First-principles data

carborundum (P42/mnm), ε_biax = -0.8% in the (001) plane
functional: SCAN
total energy per atom referenced to zero strain: 2.295 meV/atom
average in-plane stress (σ_xx + σ_yy)/2 (tensile > 0): -4.035 GPa

C (R-3m), +1.2% uniaxial strain along [0001]
functional: SCAN+rVV10
total energy per atom referenced to zero strain: 0.081 meV/atom
uniaxial tensile stress (negative in compression): 0.476 GPa